Calculated properties

crystal & space group & case & theory & result \\
\hline
Sc$_{2}$TiInO & P4/mmm, tetragonal & - & DFT (r2SCAN) & cell parameter a 4.518 Å; lattice constant c 4.095 Å \\
LaCo$_{2}$ & Fd$\bar{3}$m, cubic & iron at the cobalt position, 1 in 16 & DFT (PBEsol) & cell parameter a 7.162 Å; average nearest-neighbor distance at the 6-coordinate dopant site 2.480 Å; per-atom volume change ΔV/V$_{0}$ 0.685 % \\